DFT results

optB88-vdW gives MoWO4 (P4/mmm) (remark: doubtful: a missing or small moment may come from starting with too little spin, or none) a magnetic moment of 0.00 μB per atom.